First-principles data

ZrHfO4 (space group #7), V_O-W_Hf, polar orthorhombic phase, Hf and Zr in alternate (001) planes, charge -1, spin 1/2, on the O site with 1 Hf and 2 Zr at a mean 2.11 Å, about C1 symmetry, nucleus: Zr with 6 O at 2.15 to 2.40 Å and 1 W at 2.81 Å, 2.81 Å from the atom with the most spin by HSE06 (remark: hardly checked against measurements for such a metal; this charge is never the stable one; the ground state is unsure; the isotropic part lacks core polarization) → axial ⁹¹Zr hyperfine coupling b (A∥ = a + 2b) 1.78 MHz
monoclinic ZrO2 (space group #14), C_O-C_O, charge +1, spin 1/2, on the O site with 3 Zr at a mean 2.09 Å and the O site with 3 Zr at a mean 2.09 Å, about C1 symmetry, nucleus: Zr with 6 O at 2.04 to 2.29 Å and 1 C at 2.36 Å, 3.27 Å from the atom with the most spin by HSE06 (remark: hardly checked against measurements for such a metal; the orbital term is left out, and may be large; the isotropic part lacks core polarization) → axial ⁹¹Zr hyperfine coupling b (A∥ = a + 2b) -4.57 MHz